Simulation summary

Formula  Symmetry  Case  Functional  Remark  Result
(110)-oriented Nb₈Au surface  I4/mmm, No. 139  film 20.5 angstroms in thickness  HISS  -  D(E) averaged from about 0.2 eV below to about 0.2 eV above E_F 0.762 states/eV per atom
Ti4MnSe8  F-43m  -  PBEsol  without LO-TO splitting  highest-frequency Γ mode without LO–TO splitting 299 cm^-1
Mg₂CdHgSe₄  I4̄2m, No. 121  Bi(Se) center, on 1 of 16 sublattice sites  DD-r2SCANH  doubtful  total magnetic moment per cell 1 μ_B; highest spin moment of any atom 0.322 μ_B
rock-salt indium(III) phosphide  -  Sn(P) center, on 1 of 27 sublattice sites  PBEsol  doubtful  substitutional energy 0.48 eV
NbMoS₂Se₂  Cm, No. 8  isolated sheet, 1L nanosheet  r2SCAN+D3(BJ)  -  energy of cleavage 0.50 J/m²
(001)-oriented HfCoAl₂ surface  Cmcm, No. 63  film 13.2 angstroms in thickness  mBEEF  -  calculated band-gap energy 0.00 eV
NbCl₃Br  C2/m, No. 12  -  LDA  -  G_H 14.66 GPa; Hill-averaged Young's modulus 38.35 GPa; Poisson's ratio (Voigt–Reuss–Hill average) 0.308
(010)-oriented Cs₂PdSb₂ surface  Cmcm, No. 63  film 15.1 angstroms in thickness  HLE17  -  conduction band minimum below the vacuum level 1.84 eV
Zr₂CuSi₄  Cmcm, No. 63  -  MS-B86bl  -  D(E) averaged from about 0.4 eV below to about 0.4 eV above E_F 0.271 states/eV per atom
(010)-oriented In₂B₂PAs₃ surface  Cm, No. 8  film 5.6 angstroms in thickness  r2SCAN+D3(BJ)-ATM  -  calculated lowest direct band-gap energy E_dir 0.406 eV
(001)-oriented Ba₂SnTe₃ surface  C2/c, No. 15  film 9.0 angstroms in thickness  WC  doubtful: it includes the strain energy of another functional's geometry  surface formation energy 0.39 J/m²
In₃Ga₂P₄As  Cm, No. 8  -  HSE06  -  calculated maximum gap around the Fermi energy 1.442 eV; calculated highest occupied to lowest unoccupied eigenvalue gap 1.442 eV